DFT-HSE06 run on M-type TaLuO4 [No. 15], Cr incorporated on the Lu sublattice (Cr_{Lu}), 1 in 4 finished: a = 6.847 Å, cell parameter along the b axis = 10.85 Å, unit-cell parameter c = 4.956 Å, mean dopant-site bond length (CN = 8) = 2.324 Å, change in cell volume per atom = -2.211 %